DFT results

Crystal; Case; Theory; Remark; Shortest bond from adsorbate Ga to surface Ru [Å]; Shortest bond from adsorbate C to surface Ru [Å]; Largest change in Ga-C bond length on adsorption [Å]; Largest change in C-H bond length on adsorption [Å]
GaEt3 adsorbed on bare Ru(0001); molecular adsorption, coverage 0.99 nm⁻²; r2SCAN+rVV10; at best metastable, as a reacted form is lower in r2SCAN+rVV10; 2.60; 2.56; 0.059; 0.032